Computed values

| compound | symmetry | functional | result |
|---|---|---|---|
| NbRuS4 | P1, no. 1 | r2SCAN+rVV10 | formation energy -0.9 eV/atom |
| chalcopyrite ZnSiP2 | I-42d | LAK | volume 19 Å³/atom |